First-principles data

- bare TaN(100), cubic phase, distorted, MoO2Cl2 adsorbed on a full inhibitor layer of pyridine (bound by pyridine → C5H4N* + ½ H2; 5.2 per nm²), 1.54 nm² cell: r2SCAN+rVV10 (remark: the adsorbed precursor is ionized, so this holds only at about one per cell; the ideal slab's distortion is peculiar to this cell; the reference layer relaxed to a lower form) d_min(Mo_molecule–H_inhibitor) 2.94 Å, net Bader charge on the adsorbed molecule -0.71 e